DFT results

hexagonal vanadium nitride (No. 194), biaxial ε∥ = -2%, (0001) plane; GFN1-xTB (tight binding); strain energy Es: 2.135 meV atom⁻¹; direction-averaged in-plane stress σip (positive for tension): -4.635 GPa
GeSb2SeTe3, sheet, in-plane εxx = εyy = -0.5%; PET-OMat-S (machine-learned potential); strain energy Es: 0.225 meV atom⁻¹; mean normal membrane stress (tension positive): -0.320 N/m